amorphous In-Zn oxide (In:Zn = 1:1), O atom (neighbours Zn at 1.92 Å (which has 4 O), In at 2.18 Å (6 O), In at 2.23 Å (5 O), In at 2.38 Å (3 O); 3.76 Å from the defect) at an O vacancy (charge 0; the missing O was bonded to 2 In and 1 Zn; nearest metals In at 1.7 Å, Zn at 2.0 Å, In at 2.2 Å, In at 3.1 Å and Zn at 3.8 Å), 1 eV broadening, energy scale calibrated to ZnO's measured peak; LAK with a full core hole on r²SCAN geometries (remark: such values missed their lab check; a learned potential made the glass); leading-edge position of the O K-edge XAS at σ$_{abs}$ = 0.25 Mb: 531.51 eV; E$_{centroid}$ (O K-edge XAS, 528–548 eV): 538.11 eV; energy of the 1st of 4 peaks in the oxygen K-edge X-ray absorption spectrum: 532.9 eV; O K-edge XAS peak position (peak 2 of 4): 535.2 eV; position of the 3rd of 4 oxygen K-edge X-ray absorption peaks: 537.6 eV; position of the 4th of 4 absorption peaks at the O K edge: 541.1 eV
amorphous InGaZnO$_{4}$ quenched at 3 K/ps, O atom (neighbours Ga at 1.84 Å (which has 4 O), Ga at 1.87 Å (4 O), Zn at 1.97 Å (4 O)), quenched structure 4, no defects, broadening of 1 eV, energy axis shifted so the ZnO peak matches experiment; r²SCAN with a full core hole (remark: such values missed their lab check; a learned potential made the glass); leading-edge position of the O K-edge XAS at σ$_{abs}$ = 0.25 Mb: 532.62 eV; E$_{centroid}$ (O K-edge XAS, 528–548 eV): 538.60 eV; energy of the absorption maximum in the single-peaked O K-edge spectrum: 535.2 eV
non-crystalline Ga$_{2}$O$_{3}$, O atom (neighbours Ga at 1.84 Å (which has 4 O), Ga at 1.95 Å (5 O), Ga at 1.99 Å (6 O)), quenched structure 1, no defects, broadening of 1 eV, energy axis shifted so the ZnO peak matches experiment; r²SCAN with a full core hole (remark: such values missed their lab check; a learned potential made the glass); leading-edge position of the O K-edge XAS at σ$_{abs}$ = 0.25 Mb: 532.88 eV; E$_{centroid}$ (O K-edge XAS, 528–548 eV): 538.86 eV; energy of the 1st of 2 peaks in the oxygen K-edge X-ray absorption spectrum: 534.4 eV; O K-edge XAS peak position (peak 2 of 2): 539.4 eV
amorphous In-Ga-Zn-O (In:Ga:Zn = 1:2:1), O atom (neighbours Ga at 1.86 Å (which has 4 O), Ga at 1.91 Å (4 O), In at 2.14 Å (5 O)), quenched structure 4, no defects, broadening of 1 eV, energy axis shifted so the ZnO peak matches experiment; LAK with a full core hole on r²SCAN geometries (remark: such values missed their lab check; a learned potential made the glass); leading-edge position of the O K-edge XAS at σ$_{abs}$ = 0.25 Mb: 532.35 eV; E$_{centroid}$ (O K-edge XAS, 528–548 eV): 538.47 eV; energy of the 1st of 4 peaks in the oxygen K-edge X-ray absorption spectrum: 534.0 eV; O K-edge XAS peak position (peak 2 of 4): 536.9 eV; position of the 3rd of 4 oxygen K-edge X-ray absorption peaks: 539.5 eV; position of the 4th of 4 absorption peaks at the O K edge: 545.8 eV
amorphous In-Ga-Zn-O (In:Ga:Zn = 10:1:1), O atom (neighbours In at 2.11 Å (which has 6 O), In at 2.12 Å (4 O), Zn at 2.13 Å (4 O), In at 2.28 Å (3 O); 3.35 Å from the defect) at an O vacancy (charge 0; the missing O was bonded to 3 In; nearest metals In at 1.3 Å, In at 1.9 Å, In at 2.5 Å, In at 3.6 Å and In at 3.6 Å), broadened by 1 eV, energy scale aligned to the experimental peak of ZnO; r²SCAN with a full core hole (remark: such values missed their lab check; a learned potential made the glass; includes a lasting rearrangement of the glass); leading-edge position of the O K-edge XAS at σ$_{abs}$ = 0.25 Mb: 531.48 eV; E$_{centroid}$ (O K-edge XAS, 528–548 eV): 538.12 eV; energy of the 1st of 2 peaks in the oxygen K-edge X-ray absorption spectrum: 533.1 eV; O K-edge XAS peak position (peak 2 of 2): 538.2 eV
amorphous In-Ga-Zn-O (In:Ga:Zn = 3:1:1), O atom (neighbours Ga at 1.95 Å (which has 5 O), In at 2.12 Å (6 O), In at 2.18 Å (6 O), In at 2.18 Å (6 O)), quenched structure 3, no defects, broadening of 1 eV, energy axis shifted so the ZnO peak matches experiment; r²SCAN with a full core hole (remark: such values missed their lab check; a learned potential made the glass); leading-edge position of the O K-edge XAS at σ$_{abs}$ = 0.25 Mb: 532.31 eV; E$_{centroid}$ (O K-edge XAS, 528–548 eV): 538.69 eV; energy of the 1st of 2 peaks in the oxygen K-edge X-ray absorption spectrum: 534.1 eV; O K-edge XAS peak position (peak 2 of 2): 539.3 eV
amorphous In-Ga-Zn oxide (In:Ga:Zn = 4:1:1), O atom (of a hydroxyl; neighbours In at 2.13 Å (which has 5 O), In at 2.25 Å (6 O), In at 2.53 Å (6 O); H at 0.978 Å; 0.98 Å from the defect) at interstitial H (charge +1; as a hydroxyl; nearest metals In at 2.4 Å, In at 2.6 Å, In at 2.7 Å, Zn at 2.7 Å and In at 3.1 Å), 1 eV broadening, energy scale calibrated to ZnO's measured peak; r²SCAN with half a core hole (remark: such values missed their lab check; a learned potential made the glass); leading-edge position of the O K-edge XAS at σ$_{abs}$ = 0.25 Mb: 532.99 eV; E$_{centroid}$ (O K-edge XAS, 528–548 eV): 539.76 eV; energy of the 1st of 3 peaks in the oxygen K-edge X-ray absorption spectrum: 535.5 eV; O K-edge XAS peak position (peak 2 of 3): 538.9 eV; position of the 3rd of 3 oxygen K-edge X-ray absorption peaks: 545.4 eV
amorphous In-Ga-Zn-O (In:Ga:Zn = 5:1:6), O atom (neighbours Zn at 2.00 Å (which has 4 O), Zn at 2.19 Å (5 O), In at 2.19 Å (6 O), In at 2.21 Å (6 O)), quenched structure 3, no defects, broadening of 1 eV, energy axis shifted so the ZnO peak matches experiment; LAK with a full core hole on r²SCAN geometries (remark: such values missed their lab check; a learned potential made the glass); leading-edge position of the O K-edge XAS at σ$_{abs}$ = 0.25 Mb: 531.60 eV; E$_{centroid}$ (O K-edge XAS, 528–548 eV): 537.84 eV; energy of the 1st of 2 peaks in the oxygen K-edge X-ray absorption spectrum: 534.2 eV; O K-edge XAS peak position (peak 2 of 2): 537.6 eV
amorphous In-Ga-Zn-O (In:Ga:Zn = 1:1:2), O atom (neighbours Ga at 1.86 Å (which has 4 O), In at 2.08 Å (5 O), In at 2.09 Å (5 O)), quenched structure 3, no defects, broadening of 1 eV, energy axis shifted so the ZnO peak matches experiment; r²SCAN with half a core hole (remark: such values missed their lab check; a learned potential made the glass); leading-edge position of the O K-edge XAS at σ$_{abs}$ = 0.25 Mb: 532.24 eV; E$_{centroid}$ (O K-edge XAS, 528–548 eV): 538.45 eV; energy of the 1st of 3 peaks in the oxygen K-edge X-ray absorption spectrum: 534.3 eV; O K-edge XAS peak position (peak 2 of 3): 535.9 eV; position of the 3rd of 3 oxygen K-edge X-ray absorption peaks: 538.0 eV
amorphous In-Ga oxide (In:Ga = 3:1), O atom (neighbours In at 2.05 Å (which has 5 O), In at 2.09 Å (6 O), In at 2.25 Å (6 O), In at 2.47 Å (6 O)), defect-free, quenched sample 1, rearranged to a lower form, 1 eV broadening, energy scale calibrated to ZnO's measured peak; r²SCAN with a full core hole (remark: such values missed their lab check; a learned potential made the glass); leading-edge position of the O K-edge XAS at σ$_{abs}$ = 0.25 Mb: 531.46 eV; E$_{centroid}$ (O K-edge XAS, 528–548 eV): 538.38 eV; energy of the 1st of 3 peaks in the oxygen K-edge X-ray absorption spectrum: 533.2 eV; O K-edge XAS peak position (peak 2 of 3): 537.4 eV; position of the 3rd of 3 oxygen K-edge X-ray absorption peaks: 539.4 eV
amorphous In-Ga-Zn-O (In:Ga:Zn = 1:1:4), O atom (neighbours Ga at 1.86 Å (which has 4 O), Ga at 1.87 Å (4 O), Zn at 1.89 Å (4 O)), quenched structure 3, no defects, broadening of 1 eV, energy axis shifted so the ZnO peak matches experiment; r²SCAN with a full core hole (remark: such values missed their lab check; a learned potential made the glass); leading-edge position of the O K-edge XAS at σ$_{abs}$ = 0.25 Mb: 532.92 eV; E$_{centroid}$ (O K-edge XAS, 528–548 eV): 538.76 eV; energy of the 1st of 2 peaks in the oxygen K-edge X-ray absorption spectrum: 535.5 eV; O K-edge XAS peak position (peak 2 of 2): 546.1 eV
amorphous In-Ga-Zn oxide (In:Ga:Zn = 5:1:3), O atom (neighbours Zn at 2.07 Å (which has 4 O), In at 2.13 Å (5 O), In at 2.17 Å (6 O), In at 2.18 Å (6 O)), defect-free, quenched sample 4, 1 eV broadening, energy scale calibrated to ZnO's measured peak; LAK with a full core hole on r²SCAN geometries (remark: such values missed their lab check; a learned potential made the glass); leading-edge position of the O K-edge XAS at σ$_{abs}$ = 0.25 Mb: 531.65 eV; E$_{centroid}$ (O K-edge XAS, 528–548 eV): 538.22 eV; energy of the 1st of 2 peaks in the oxygen K-edge X-ray absorption spectrum: 533.6 eV; O K-edge XAS peak position (peak 2 of 2): 539.0 eV
amorphous oxide of In and Zn in the atomic ratio 1:3, O atom (neighbours Zn at 1.93 Å (which has 4 O), Zn at 1.98 Å (4 O), Zn at 2.05 Å (4 O), In at 2.22 Å (6 O); 2.14 Å from the defect) at an O vacancy (charge +2; the missing O was bonded to 3 In and 1 Zn; nearest metals Zn at 1.7 Å, In at 2.6 Å, In at 2.7 Å, In at 2.8 Å and Zn at 3.2 Å), broadened by 1 eV, energy scale aligned to the experimental peak of ZnO; r²SCAN with half a core hole (remark: such values missed their lab check; a learned potential made the glass; includes a lasting rearrangement of the glass); leading-edge position of the O K-edge XAS at σ$_{abs}$ = 0.25 Mb: 531.40 eV; E$_{centroid}$ (O K-edge XAS, 528–548 eV): 538.82 eV; energy of the 1st of 3 peaks in the oxygen K-edge X-ray absorption spectrum: 533.9 eV; O K-edge XAS peak position (peak 2 of 3): 536.6 eV; position of the 3rd of 3 oxygen K-edge X-ray absorption peaks: 542.4 eV
non-crystalline In$_{2}$O$_{3}$, O atom (neighbours In at 2.06 Å (which has 5 O), In at 2.17 Å (5 O), In at 2.23 Å (5 O), In at 2.45 Å (6 O)), quenched structure 2, no defects, broadening of 1 eV, energy axis shifted so the ZnO peak matches experiment; r²SCAN with a full core hole (remark: such values missed their lab check; a learned potential made the glass); leading-edge position of the O K-edge XAS at σ$_{abs}$ = 0.25 Mb: 531.39 eV; E$_{centroid}$ (O K-edge XAS, 528–548 eV): 538.09 eV; energy of the 1st of 2 peaks in the oxygen K-edge X-ray absorption spectrum: 533.3 eV; O K-edge XAS peak position (peak 2 of 2): 537.1 eV
amorphous In-Ga-Zn oxide (In:Ga:Zn = 2:1:1), O atom (neighbours In at 2.08 Å (which has 5 O), In at 2.13 Å (6 O), In at 2.16 Å (5 O); 2.86 Å from the defect) at an O vacancy (charge 0; the missing O was bonded to 2 In and 2 Zn; nearest metals Zn at 1.6 Å, Zn at 1.9 Å, In at 2.1 Å, In at 2.5 Å and Ga at 3.4 Å), 1 eV broadening, energy scale calibrated to ZnO's measured peak; r²SCAN with a full core hole (remark: such values missed their lab check; a learned potential made the glass); leading-edge position of the O K-edge XAS at σ$_{abs}$ = 0.25 Mb: 531.20 eV; E$_{centroid}$ (O K-edge XAS, 528–548 eV): 538.42 eV; energy of the 1st of 3 peaks in the oxygen K-edge X-ray absorption spectrum: 533.1 eV; O K-edge XAS peak position (peak 2 of 3): 536.4 eV; position of the 3rd of 3 oxygen K-edge X-ray absorption peaks: 540.3 eV
amorphous In-Ga-Zn-O (In:Ga:Zn = 2:2:1), O atom (neighbours Zn at 1.95 Å (which has 4 O), In at 2.11 Å (5 O), In at 2.16 Å (6 O), In at 2.24 Å (6 O)), quenched structure 3, no defects, broadening of 1 eV, energy axis shifted so the ZnO peak matches experiment; r²SCAN with half a core hole (remark: such values missed their lab check; a learned potential made the glass); leading-edge position of the O K-edge XAS at σ$_{abs}$ = 0.25 Mb: 531.70 eV; E$_{centroid}$ (O K-edge XAS, 528–548 eV): 538.75 eV; energy of the 1st of 4 peaks in the oxygen K-edge X-ray absorption spectrum: 533.5 eV; O K-edge XAS peak position (peak 2 of 4): 535.2 eV; position of the 3rd of 4 oxygen K-edge X-ray absorption peaks: 538.5 eV; position of the 4th of 4 absorption peaks at the O K edge: 543.5 eV
amorphous In-Ga-Zn oxide (In:Ga:Zn = 1:3:6), O atom (neighbours Ga at 1.79 Å (which has 4 O), Ga at 1.82 Å (4 O), Zn at 2.34 Å (5 O)), defect-free, quenched sample 2, 1 eV broadening, energy scale calibrated to ZnO's measured peak; LAK with a full core hole on r²SCAN geometries (remark: such values missed their lab check; a learned potential made the glass); leading-edge position of the O K-edge XAS at σ$_{abs}$ = 0.25 Mb: 531.89 eV; E$_{centroid}$ (O K-edge XAS, 528–548 eV): 538.64 eV; energy of the 1st of 4 peaks in the oxygen K-edge X-ray absorption spectrum: 533.5 eV; O K-edge XAS peak position (peak 2 of 4): 536.6 eV; position of the 3rd of 4 oxygen K-edge X-ray absorption peaks: 540.1 eV; position of the 4th of 4 absorption peaks at the O K edge: 545.2 eV
amorphous In-Ga-Zn oxide (In:Ga:Zn = 4:2:3), O atom (neighbours Ga at 1.89 Å (which has 4 O), Zn at 1.98 Å (4 O), Zn at 2.01 Å (4 O), Zn at 2.03 Å (5 O)), defect-free, quenched sample 2, 1 eV broadening, energy scale calibrated to ZnO's measured peak; r²SCAN with half a core hole (remark: such values missed their lab check; a learned potential made the glass); leading-edge position of the O K-edge XAS at σ$_{abs}$ = 0.25 Mb: 532.49 eV; E$_{centroid}$ (O K-edge XAS, 528–548 eV): 538.95 eV; energy of the 1st of 3 peaks in the oxygen K-edge X-ray absorption spectrum: 538.2 eV; O K-edge XAS peak position (peak 2 of 3): 541.4 eV; position of the 3rd of 3 oxygen K-edge X-ray absorption peaks: 546.2 eV
amorphous In-Ga-Zn-O (In:Ga:Zn = 1:3:2), O atom (neighbours Ga at 1.82 Å (which has 4 O), Ga at 1.84 Å (4 O), Zn at 2.25 Å (5 O), Zn at 2.41 Å (5 O)), quenched structure 2, no defects, broadening of 1 eV, energy axis shifted so the ZnO peak matches experiment; LAK with a full core hole on r²SCAN geometries (remark: such values missed their lab check; a learned potential made the glass); leading-edge position of the O K-edge XAS at σ$_{abs}$ = 0.25 Mb: 532.56 eV; E$_{centroid}$ (O K-edge XAS, 528–548 eV): 538.54 eV; energy of the 1st of 3 peaks in the oxygen K-edge X-ray absorption spectrum: 535.6 eV; O K-edge XAS peak position (peak 2 of 3): 538.1 eV; position of the 3rd of 3 oxygen K-edge X-ray absorption peaks: 546.9 eV
amorphous In-Ga-Zn-O (In:Ga:Zn = 3:1:2), O atom (neighbours Ga at 1.85 Å (which has 4 O), Zn at 2.04 Å (4 O), In at 2.19 Å (6 O)), quenched structure 1, no defects, broadening of 1 eV, energy axis shifted so the ZnO peak matches experiment; r²SCAN with a full core hole (remark: such values missed their lab check; a learned potential made the glass); leading-edge position of the O K-edge XAS at σ$_{abs}$ = 0.25 Mb: 531.72 eV; E$_{centroid}$ (O K-edge XAS, 528–548 eV): 538.17 eV; energy of the 1st of 2 peaks in the oxygen K-edge X-ray absorption spectrum: 534.0 eV; O K-edge XAS peak position (peak 2 of 2): 544.0 eV